With QSGW, we obtain for aluminum orthoarsenate (#180) a least direct gap by QSGW of 9.79 eV.